Computed values

GGA-PBEsol run on ScInN2 in P4/mmm finished: volume = 12 Å³ per atom
PBE+rVV10L run on AlP in I4̄m2, neutral Hᵢ, -2% biaxial (001) strain, 32-atom supercell, Al-rich conditions (remark: doubtful: it includes the strain energy of another functional's geometry) finished: formation energy = 2.0 eV
DFT-LDA run on GaAlPAs in P3m1, (112̄0) face, 7.9 Å thick film finished: ionization potential = 5.5 eV
DFT-LDA run on CdHg₃I₂Br₆ in Pmm2 finished: formation energy = -0.8 eV per atom
PBE+D3(BJ) run on CrMn₂O₆ in Cmce, 2D slab, 1L finished: net magnetic moment = 0.9 μB per atom
GGA-PBE run on Nb6AlSiC4 in P-6m2, Pb substituting for Al, 1 in 4 finished: substitution energy = 1.3 eV
r2SCAN+SOC run on NbMoN₂ in P6̄m2 finished: density of states within about 0.4 eV of the Fermi level = 0.409 states/eV per atom
optB88-vdW run on Nb2Se3Te in P3m1, under +1% of biaxial strain in the (0001) plane (remark: doubtful) finished: density of states within about 0.4 eV of the Fermi level = 0.741 states/eV per atom
rev-vdW-DF2 run on L12 Pt₃Pb in Pm3̄m, Cd_Pb, site fraction 1/8 (remark: doubtful) finished: density of states within about 0.4 eV of the Fermi level = 0.404 states/eV per atom
HSE06@PBE run on SnSSe in C2/m, sheet, 3 layers finished: electron affinity = 5.1 eV
r²SCAN run on RuIrCo in P3m1, neutral Ru-on-Co antisite, 27-atom cell, from the pure elements (remark: doubtful: it includes the strain energy of another functional's geometry) finished: formation energy = 0.4 eV
PBE0 run on W₂MoSiGe₅ in C2, (001) face, 6.7 Å thick film finished: calculated band gap = 0.0 eV